formula & case & method & remark & result \\
\hline
Cu(111) slab, initially bare, with H surface coverage of 4.6 atoms per square nanometre & removal of one surface atom as CuH(g), surface area of 0.66 nm² per cell & rev-vdW-DF2//r²SCAN+rVV10 & not checked against measurements; an upper bound & removal energy (at the easiest site found, with any ligands taken from the surface) 3.84 eV \\
Mo(110) slab with a p(2×1) array of O adatoms in threefold-coordinated hollows (½ monolayer) & C atom (bonded to 2 H and 2 C; one of 2 alike) of intact adsorbed (benzene)(1,3-cyclohexadiene)ruthenium, surface concentration Γ = 0.89 nm⁻² & RPBE ΔSCF on r²SCAN+rVV10 geometries & its lab check passed, but had no case like this; partly dissociated, with a bond stretched by over 18%; at best metastable, as a reacted form is lower; the hole is probably overscreened in this small cell; a charge-transfer final state, so the main line may lie higher & core-level C 1s binding energy (from the Fermi level, calibrated to one measured line) 285.04 eV \\
bare C54-TiSi2(001) slab & tetrakis(dimethylamido)hafnium adsorbed on a full inhibitor layer of pyridine (bound by pyridine → C5H4N* + H*; 3.8 per nm²), A = 1.57 nm² per cell & r²SCAN+rVV10 & the slab has a lower form & shortest distance from the molecule's C to an inhibitor's H 2.48 Å; height of the precursor's Hf above the undisturbed layer's top heavy atom 2.4 Å; net Bader charge of the adsorbed molecule 0.00 e \\
gas-phase dissociative electron attachment e⁻ + BH(NHMe)2 → BH(NHMe) + NHMe⁻ & - & ωB97M-V//ωB97X-D3(BJ) & not checked against measurements & thermochemical threshold energy at 0 K 4.91 eV \\